First-principles data

Formula; Case; Method; Remark; Result
isolated neutral Na–Hg atom pair; lowest state found, impact parameter b = 0, vs. Ecm; scalar-relativistic MP2; not checked against measurements; "r_min at 1 eV 2.277 Å; r_min at 3 eV 1.965 Å; r_min at 10 eV 1.619 Å; r_min at 30 eV 1.327 Å; r_min at 100 eV 1.035 Å; r_min at 300 eV 0.781 Å"
isolated neutral B–Cs atom pair; lowest state found, impact parameter b = 0, vs. Ecm; scalar-relativistic ωB97M-V; not checked against measurements; "r_min at 1 eV 1.981 Å; r_min at 3 eV 1.779 Å; r_min at 10 eV 1.480 Å; r_min at 30 eV 1.205 Å; r_min at 100 eV 0.899 Å; r_min at 300 eV 0.639 Å"
isolated neutral N–Cs atom pair; lowest state found, impact parameter b = 0, vs. Ecm; scalar-relativistic ωB97M-V; not checked against measurements; "r_min at 1000 eV 0.4603 Å; r_min at 3000 eV 0.2953 Å"
isolated neutral Al–Ir atom pair; lowest state found, impact parameter b = 0, vs. Ecm; scalar-relativistic Hartree-Fock; not checked against measurements; "r_min at 300 eV 0.794 Å; r_min at 1000 eV 0.561 Å; r_min at 3000 eV 0.3907 Å"
an isolated pair of neutral Zn and In atoms; lowest electronic state found, head-on collision, by centre-of-mass energy; scalar-relativistic MP2; not checked against measurements; "r_min at 1 eV 2.125 Å; r_min at 3 eV 1.916 Å; r_min at 10 eV 1.642 Å; r_min at 30 eV 1.380 Å; r_min at 100 eV 1.111 Å; r_min at 300 eV 0.874 Å"
isolated neutral B–Au atom pair; lowest state found, impact parameter b = 0, vs. Ecm; scalar-relativistic LDA; not checked against measurements; "r_min at 1 eV 1.384 Å; r_min at 3 eV 1.334 Å; r_min at 10 eV 1.218 Å; r_min at 30 eV 1.051 Å; r_min at 100 eV 0.834 Å; r_min at 300 eV 0.633 Å"
an isolated pair of neutral He and S atoms; lowest electronic state found, head-on collision, by centre-of-mass energy; scalar-relativistic PBE0; not checked against measurements; "r_min at 1000 eV 0.1762 Å; r_min at 3000 eV 0.0893 Å"
isolated neutral Be–P atom pair; lowest state found, impact parameter b = 0, vs. Ecm; scalar-relativistic CCSD(T); not checked against measurements; "r_min at 1 eV 1.535 Å; r_min at 3 eV 1.424 Å; r_min at 10 eV 1.202 Å; r_min at 30 eV 0.925 Å; r_min at 100 eV 0.628 Å; r_min at 300 eV 0.4293 Å"
an isolated pair of neutral Te and Lu atoms; lowest electronic state found, head-on collision, by centre-of-mass energy; scalar-relativistic LDA; not checked against measurements; "r_min at 1000 eV 0.736 Å; r_min at 3000 eV 0.543 Å"
an isolated pair of neutral Nb and Hg atoms; lowest electronic state found, head-on collision, by centre-of-mass energy; scalar-relativistic r2SCAN; not checked against measurements; "r_min at 1000 eV 0.735 Å; r_min at 3000 eV 0.536 Å"
an isolated pair of neutral K and Sr atoms; lowest electronic state found, head-on collision, by centre-of-mass energy; scalar-relativistic ωB97M-V; not checked against measurements; "r_min at 1000 eV 0.550 Å; r_min at 3000 eV 0.3767 Å"
isolated neutral Sb–Cs atom pair; lowest state found, impact parameter b = 0, vs. Ecm; scalar-relativistic r2SCAN; not checked against measurements; "r_min at 1 eV 2.495 Å; r_min at 3 eV 2.252 Å; r_min at 10 eV 1.950 Å; r_min at 30 eV 1.653 Å; r_min at 100 eV 1.311 Å; r_min at 300 eV 1.022 Å"
isolated neutral Cd–Re atom pair; lowest state found, impact parameter b = 0, vs. Ecm; scalar-relativistic Hartree-Fock; not checked against measurements; "r_min at 300 eV 0.978 Å; r_min at 1000 eV 0.738 Å; r_min at 3000 eV 0.543 Å"
an isolated pair of neutral B and O atoms; lowest electronic state found, head-on collision, by centre-of-mass energy; scalar-relativistic MP2; not checked against measurements; "r_min at 1000 eV 0.1995 Å; r_min at 3000 eV 0.1054 Å"
an isolated pair of neutral F and Cu atoms; lowest electronic state found, head-on collision, by centre-of-mass energy; scalar-relativistic LDA; not checked against measurements; "r_min at 1 eV 1.264 Å; r_min at 3 eV 1.225 Å; r_min at 10 eV 1.130 Å; r_min at 30 eV 0.986 Å; r_min at 100 eV 0.777 Å; r_min at 300 eV 0.578 Å"
an isolated pair of neutral Ar and Hf atoms; lowest electronic state found, head-on collision, by centre-of-mass energy; scalar-relativistic CCSD(T); not checked against measurements; "r_min at 300 eV 0.831 Å; r_min at 1000 eV 0.591 Å"
isolated neutral Mg–As atom pair; lowest state found, impact parameter b = 0, vs. Ecm; scalar-relativistic MP2; not checked against measurements; "r_min at 1 eV 1.988 Å; r_min at 3 eV 1.805 Å; r_min at 10 eV 1.527 Å; r_min at 30 eV 1.206 Å; r_min at 100 eV 0.903 Å; r_min at 300 eV 0.684 Å"
isolated neutral Lu–Tl atom pair; lowest state found, impact parameter b = 0, vs. Ecm; scalar-relativistic CCSD(T); not checked against measurements; r_min at 300 eV 1.014 Å
an isolated pair of neutral Pd and Sb atoms; lowest electronic state found, head-on collision, by centre-of-mass energy; scalar-relativistic r2SCAN; not checked against measurements; "r_min at 1 eV 1.934 Å; r_min at 3 eV 1.851 Å; r_min at 10 eV 1.686 Å; r_min at 30 eV 1.479 Å; r_min at 100 eV 1.222 Å; r_min at 300 eV 0.970 Å"
isolated neutral Cs–Re atom pair; lowest state found, impact parameter b = 0, vs. Ecm; scalar-relativistic LDA; not checked against measurements; "r_min at 300 eV 1.014 Å; r_min at 1000 eV 0.760 Å; r_min at 3000 eV 0.560 Å"
isolated neutral Cl–Mn atom pair; lowest state found, impact parameter b = 0, vs. Ecm; scalar-relativistic Hartree-Fock; not checked against measurements; "r_min at 1 eV 1.734 Å; r_min at 3 eV 1.655 Å; r_min at 10 eV 1.481 Å; r_min at 30 eV 1.221 Å; r_min at 100 eV 0.922 Å; r_min at 300 eV 0.699 Å"
isolated neutral Se–In atom pair; lowest state found, impact parameter b = 0, vs. Ecm; scalar-relativistic r2SCAN; not checked against measurements; "r_min at 1000 eV 0.659 Å; r_min at 3000 eV 0.4679 Å"
isolated neutral Ir–Tl atom pair; lowest state found, impact parameter b = 0, vs. Ecm; scalar-relativistic CCSD(T); "not checked against measurements; lacks spin-orbit coupling, which matters here; less sure, as one determinant describes the pair poorly"; "r_min at 1 eV 2.055 Å; r_min at 3 eV 1.958 Å; r_min at 10 eV 1.790 Å"
an isolated pair of neutral Li and Zr atoms; lowest electronic state found, head-on collision, by centre-of-mass energy; scalar-relativistic Hartree-Fock; not checked against measurements; "r_min at 1 eV 2.054 Å; r_min at 3 eV 1.690 Å; r_min at 10 eV 1.308 Å; r_min at 30 eV 1.021 Å; r_min at 100 eV 0.726 Å; r_min at 300 eV 0.503 Å"
free pair of neutral magnesium atoms; lowest state found, impact parameter b = 0, vs. Ecm; scalar-relativistic PBE0; not checked against measurements; "r_min at 1 eV 2.407 Å; r_min at 3 eV 2.035 Å; r_min at 10 eV 1.491 Å; r_min at 30 eV 1.083 Å; r_min at 100 eV 0.796 Å; r_min at 300 eV 0.572 Å"
an isolated pair of neutral Ba and Pb atoms; lowest electronic state found, head-on collision, by centre-of-mass energy; scalar-relativistic CCSD(T); not checked against measurements; "r_min at 300 eV 1.064 Å; r_min at 3000 eV 0.583 Å"
isolated neutral V–Se atom pair; lowest state found, impact parameter b = 0, vs. Ecm; scalar-relativistic r2SCAN; not checked against measurements; "r_min at 300 eV 0.784 Å; r_min at 1000 eV 0.543 Å; r_min at 3000 eV 0.381 Å"
isolated neutral Cr–Cu atom pair; lowest state found, impact parameter b = 0, vs. Ecm; scalar-relativistic Hartree-Fock; not checked against measurements; "r_min at 1 eV 2.093 Å; r_min at 3 eV 1.832 Å; r_min at 10 eV 1.520 Å; r_min at 30 eV 1.230 Å; r_min at 100 eV 0.949 Å; r_min at 300 eV 0.720 Å"
isolated neutral Ti–Sr atom pair; lowest state found, impact parameter b = 0, vs. Ecm; scalar-relativistic Hartree-Fock; not checked against measurements; "r_min at 3 eV 2.296 Å; r_min at 10 eV 1.755 Å; r_min at 30 eV 1.410 Å; r_min at 100 eV 1.078 Å; r_min at 300 eV 0.819 Å; r_min at 1000 eV 0.567 Å"
isolated neutral Be–F atom pair; lowest state found, impact parameter b = 0, vs. Ecm; scalar-relativistic ωB97M-V; not checked against measurements; "r_min at 1000 eV 0.1894 Å; r_min at 3000 eV 0.0984 Å"
isolated neutral Rb–Cs atom pair; lowest state found, impact parameter b = 0, vs. Ecm; scalar-relativistic r2SCAN; not checked against measurements; "r_min at 1000 eV 0.702 Å; r_min at 3000 eV 0.4936 Å"
isolated neutral Ca–W atom pair; lowest state found, impact parameter b = 0, vs. Ecm; scalar-relativistic Hartree-Fock; "not checked against measurements; lacks spin-orbit coupling, which matters here"; "r_min at 1 eV 2.526 Å; r_min at 3 eV 2.192 Å; r_min at 10 eV 1.740 Å; r_min at 30 eV 1.408 Å; r_min at 100 eV 1.095 Å"